First-principles data

compound & symmetry & system & method & remark & substitution energy E$_{sub}$ [eV] \\
\hline
Sc$_3$Zr & C2/m & point defect Lu$_{\mathrm{Sc}}$ (site 1 of 3), site fraction 1/24 & PET-OMAD-S (machine-learned potential) & - & 0.22 \\
CoPt4 & C2/m & Ag substituting for Pt, 1 in 24 & PBEsol & - & 0.47 \\
Ta$_5$As$_2$P$_3$ & P$\bar{6}$m2 & point defect S$_{\mathrm{P}}$ (site 2 of 2), site fraction 1/9 & r2SCAN & - & -0.08 \\
MgCdSe$_2$ & P$\bar{4}$m2 & point defect P$_{\mathrm{Se}}$, site fraction 1/16 & WC & doubtful: it includes the strain energy of another functional's geometry & 2.62 \\
YSc2N3 & Pmmn & Al substituting for Sc (site 1 of 2), 1 in 8 & HSE06 & doubtful: it includes the strain energy of another functional's geometry & 2.68 \\
Hf$_2$Rh & Fd$\bar{3}$m & point defect Sc$_{\mathrm{Hf}}$ (6-fold site), site fraction 1/16 & PBEsol & - & -0.03 \\
MgAu$_5$As & P4/mmm & point defect Ni$_{\mathrm{Au}}$ (10-fold site), site fraction 1/20 & r2SCAN+rVV10 & doubtful: it includes the strain energy of another functional's geometry & 0.06 \\
Ba7Ca & Fm-3m & La substituting for Ca, 1 in 4 & HSE06 & doubtful: it includes the strain energy of another functional's geometry & 0.83 \\
Sn$_2$S$_3$Se & P3m1 & point defect Te$_{\mathrm{S}}$ (site 4 of 6), site fraction 1/18 & MACE-MPA-0+D3(BJ) (machine-learned potential) & - & 0.81 \\
Si$_6$C$_5$Ge & C222 & point defect P$_{\mathrm{C}}$ (site 3 of 3), site fraction 1/20 & r2SCAN & - & 0.84 \\
V$_2$WB$_6$ & P6/mmm & point defect Mo$_{\mathrm{V}}$, site fraction 1/6 & r2SCAN-L & doubtful: it includes the strain energy of another functional's geometry & 1.55 \\
In$_3$PSb$_2$ & P3m1 & point defect Sn$_{\mathrm{P}}$ (site 2 of 2), site fraction 1/6 & vdW-DF & doubtful: it includes the strain energy of another functional's geometry & 0.74 \\
Sc$_2$NbSi$_2$ & P4/mbm & point defect W$_{\mathrm{Nb}}$, site fraction 1/6 & PBEsol & - & 0.46 \\
CaLa2Si2 & P4/mbm & Ge substituting for Si, 1 in 12 & PBEsol & - & -0.29 \\
Zr$_5$Al$_2$Sb & Fmmm & point defect Bi$_{\mathrm{Sb}}$, site fraction 1/4 & LAK & doubtful: it includes the strain energy of another functional's geometry & 1.12 \\
NaCrF$_6$ & Fm$\bar{3}$m & point defect Ca$_{\mathrm{Na}}$, site fraction 1/4 & r2SCAN & doubtful: the run may have ended in a false, metastable or unconverged electronic or spin state & -5.94 \\
Ti$_5$TaAl$_6$ & Cmmm & vanadium substitutional on Ti (next to 8 Al, 1 Ta and 3 Ti), site fraction 1/15 & r2SCAN+D3(BJ)-ATM & - & 0.44 \\
MgY2Ag & Fm-3m & Au substituting for Ag, 1 in 8 & PBEsol & - & -1.07 \\
MgHgSi$_2$As$_4$ & I$\bar{4}$ & point defect Sn$_{\mathrm{As}}$, site fraction 1/20 & MS-PBEl & doubtful: it includes the strain energy of another functional's geometry & 1.61 \\
wolframite-type MgWO$_4$ & - & point defect Se$_{\mathrm{W}}$, site fraction 1/8 & HSE06 & - & 7.34 \\
Zr$_4$O & Pm$\bar{3}$m & point defect S$_{\mathrm{O}}$, site fraction 1/7 & PBEsol & - & 2.96 \\
Rb2Pt3Se4 & Fmmm & K substituting for Rb, 1 in 8 & PBEsol & - & 0.11 \\
ilmenite-type ZnTiO$_3$ & R$\bar{3}$ & point defect Ag$_{\mathrm{Ti}}$, site fraction 1/8 & PBEsol & - & 10.83 \\
α-cristobalite SiO$_2$ & P4$_1$2$_1$2 & point defect Cd$_{\mathrm{Si}}$, site fraction 1/8 & r2SCAN+rVV10 & - & 11.01 \\
CdZn$_2$SeTe$_2$ & Cm & point defect P$_{\mathrm{Te}}$ (next to 2 Cd and 2 Zn), site fraction 1/12 & r2SCAN+D4+SOC & doubtful: it includes the strain energy of another functional's geometry & 1.22 \\
SrCa$_2$Zn$_2$ & P4/mbm & point defect Ga$_{\mathrm{Zn}}$, site fraction 1/12 & HSE06 & - & -0.36 \\
LiCu$_2$TaSe$_4$ & P$\bar{4}$2m & point defect Hf$_{\mathrm{Ta}}$, site fraction 1/4 & PBEsol & - & -0.15 \\
Cu$_3$PSe$_4$ & I$\bar{4}$2m & point defect Mo$_{\mathrm{P}}$, site fraction 1/5 & HSE06 & doubtful: it includes the strain energy of another functional's geometry & -0.03 \\
Cu3AsS4 & P-43m & Mg substituting for As, 1 in 4 & vdW-DF-cx & doubtful: it includes the strain energy of another functional's geometry & -2.19 \\
delta′-Ti$_2$N & - & point defect Au$_{\mathrm{Ti}}$, site fraction 1/20 & HSE06 & doubtful: it includes the strain energy of another functional's geometry & 3.70 \\
LaPdCuSn$_2$ & Cmme & point defect Co$_{\mathrm{Pd}}$, site fraction 1/6 & r2SCAN & - & 1.36 \\
orthorhombic MgSiN$_2$ & - & point defect Sb$_{\mathrm{Mg}}$, site fraction 1/8 & LDA & doubtful: it includes the strain energy of another functional's geometry & 6.37 \\